{"compound": "niobium pentoxide (Nb2O5)", "space_group": "Pmmn", "expt.": "Nb2O5 (orthorhombic, Pbam): band gap 3.5 eV", "method": "HSE06@PBE", "computed smallest direct gap [eV]": 4.961}
{"compound": "Mo4SSe7", "space_group": "P3m1", "system": "+2% biaxial strain parallel to (0001)", "method": "GLLB-SC", "computed smallest direct gap [eV]": 0.819}
{"compound": "lead-tin yellow type I (Pb2SnO4)", "space_group": "P4_2/mbc", "system": "under an applied pressure of 4 GPa", "method": "PBE", "computed smallest direct gap [eV]": 2.234}
{"compound": "Ge2NBr", "system": "two-dimensional crystal", "method": "PBE", "remark": "doubtful: the result may owe much to the strain of another method's geometry", "computed smallest direct gap [eV]": 1.078}